Calculated properties

Formula & Space group & System & Theory & Remark & Result \\
\hline
surface decomposition of Ni(CH2CHCH2)* to Ni(CH2CHCH)* + H* on the Si termination of NiSi2(111) & - & - & optB88-vdW//rev-vdW-DF2 & the same calculation in rev-vdW-DF2 missed its lab check; the barrier may be too low, as DFT didn't follow the whole path & activation barrier from the adsorbed reactant 1.90 eV \\
the intermediate in the aqueous cleavage of the Si-O bond of Si(OH)3-OSiH3 (a cluster model of SiO2) by F⁻ & - & 4 further explicit waters, etchant at 1 mol/L, associative path; at this point: adduct & ωB97M-V/SMD//B3LYP-D4 & - & Si-O Wiberg bond order (bond to the leaving group) 0.53; intrinsic atomic orbital charge on the central Si 1.90 e; intrinsic atomic orbital charge on the leaving O -1.03 e; Si-F Wiberg bond order (new bond) 0.47 \\
a-InGaO (In:Ga = 3:1) & - & O atom (bonded to 3 In and 1 Ga; 3.84 Å from the defect) at interstitial H (charge -1; as a hydroxyl; nearest metals In at 2.7 Å, In at 2.7 Å, In at 2.7 Å, In at 2.8 Å and In at 2.9 Å) & DFT-r2SCAN & not checked against measurements; a learned potential made the glass; it may ionize in a larger cell; metals trap two of the electrons, and in HSE06 such forms are almost never as stable as charge +1; without the cell's charged background, about 0.2 eV higher per unit of positive charge; with the core hole its sign may differ & initial-state O 1s binding-energy shift (relative to its element's mean in the defect-free film) 0.45 eV; initial-state O 1s binding-energy shift (relative to the same atom without the defect) 0.34 eV \\
cubic Rh & Fm-3m, no. 225 & freestanding 0.76 nm thick membrane with (100) surface orientation, made, d = 4 ML, current parallel to [001], T = 300 K & DFT-r2SCAN & not checked against measurements; magnetic here, unlike the bulk, perhaps spuriously; functionals differ widely on its moments & ballistic conductance per width (Fermi level shifted by -0.2 eV) 18.0 G₀/nm; ballistic conductance per width (Fermi level shifted by -0.1 eV) 16.8 G₀/nm; ballistic conductance per width (Fermi level shifted by +0.1 eV) 19.2 G₀/nm; ballistic conductance per width (Fermi level shifted by +0.2 eV) 20.1 G₀/nm \\
hydroxylated m-HfO2(001) slab with 7.6 bridge-bonded OH per nm² of surface & - & surface O atom (bonded to 2 Hf, and to Si of the adsorbate; level with the adsorbate-free surface's top heavy atom) beside the adsorbed product of the step O-H* + SiMe3(NMe2) → O-SiMe3* + HNMe2, 0.95 nm⁻² coverage & r²SCAN ΔSCF on r²SCAN+rVV10 geometries & its lab check passed, but had no case like this; the product may have lower forms & core-level O 1s binding energy (from the vacuum level of the adsorbate-free surface, calibrated to one measured line) 535.70 eV; core-level O 1s binding-energy shift (relative to the substrate's own line) 0.40 eV; initial-state part of the O 1s shift (relative to the substrate's own line) -0.21 eV; final-state (screening) part of the O 1s shift (relative to the substrate's own line) 0.61 eV \\
F-covered monoclinic ZrO2(-111), 18.0 F atoms/nm² & - & ligand transfer F* + BCl3 → Cl* + BFCl2, which hands Cl to a top Zr atom (originally bonded to 5 F and 3 O; already with 2 Cl in place of as many F), A = 1.33 nm² per surface cell & ωB97M-V//r²SCAN+rVV10 & r2SCAN+rVV10 missed its lab check on barriers; a surface atom is also pulled from its site; the starting surface has a lower form; the surface is metastable, as it has a lower form & activation barrier (from the adsorbed state) 0.97 eV; transition-state energy (relative to the separated reactants) 0.42 eV; reverse barrier (from the adsorbed products) 0.70 eV; overall barrier (largest rise from any state to a later one, desorption included) 0.97 eV \\
gas-phase reaction MoF5(NMe2) → MoF5 + NMe2 & - & - & a collision-limit estimate on ωB97M(2)//PBE0-D3(BJ) & not checked against measurements & log10 of an upper bound on the high-pressure rate constant in s⁻¹ (200 °C) -3.8; log10 of an upper bound on the high-pressure rate constant in s⁻¹ (300 °C) 0.4; log10 of an upper bound on the high-pressure rate constant in s⁻¹ (400 °C) 3.3 \\
bcc Mo(110) / 7.1 F atoms per nm² / bcc W(110) junction & - & bottom-to-top order, ≤0.3% strain, close-packed directions aligned & PBEsol + Landauer transport & the same calculation in r2SCAN missed its lab check on sharp joins of pure metals; an idealized interface & specific resistance 1.14 fΩ m²; mean electron reflection probability (incident from the lower Mo) 60.5 %; mean electron reflection probability (incident from the upper W) 47.1 %; Landauer conductance per area 0.4699 ×10¹⁵ S/m² \\
Si-I & - & C_i center & DD-RSH-CAM & a lower state may be missing; this method missed its lab check & highest stable charge 1 e \\
TiF adsorbed on Si/Ti-terminated C54-TiSi2(131) (axes a < b < c) & - & - & rev-vdW-DF2 & - & net Bader charge on the adsorbate 0.37 e; work function change on adsorption (one adsorbate per 1.11 nm²) -0.18 eV; highest harmonic wavenumber of the adsorbate 469 cm-1 \\
dissociation of adsorbed CH3NH2 into CH2NH2* and H* on Si-terminated t-MoSi2(112) (tetragonal) & - & - & rev-vdW-DF2 & the barrier may be too low, as DFT didn't follow the whole path & C-H distance in the transition state (breaking bond) 2.46 Å; magnitude of the transition state's imaginary frequency (rigid slab) 47 cm-1; net Bader charge on the adsorbate in the transition state -0.14 e; zero-point correction to the forward barrier -0.21 eV \\
NH2/OH/NH-terminated amorphous Si2N2O (1.7, 3.4 and 3.4 groups/nm², respectively) & - & reaction N-H* + GeH4 → N-GeH3* + H2, slab cell with a surface area of 1.18 nm² & r²SCAN+rVV10 & its edge-sharing tetrahedra may be unusually reactive; one patch of a glass that a learned potential made; the slab has a lower form & length of the new Ge-N bond in the product 1.85 Å \\